Simulation summary

formula  system  functional  remark  result
gaseous CoCp(CO)(NH3)  name: ammine(carbonyl)(cyclopentadienyl)cobalt  ωB97M-V//ωB97X-D3(BJ)  spin-contaminated  Co 3d component of the MO hosting the attached electron after dissociation of the anion 67 %; Co 4s component of the MO hosting the attached electron after dissociation of the anion 21 %; C 2p component of the MO hosting the attached electron after dissociation of the anion 6 %; √⟨r²⟩ for the orbital holding the added electron in the fragmented anion 1.4 angstrom
gaseous CoCl2(OMe2)  name: dichloro(dimethyl ether)cobalt  ωB97M-V//ωB97X-D3(BJ)  -  Co 3d component of the MO hosting the attached electron after dissociation of the anion 68 %; Co 4s component of the MO hosting the attached electron after dissociation of the anion 29 %; √⟨r²⟩ for the orbital holding the added electron in the fragmented anion 1.2 angstrom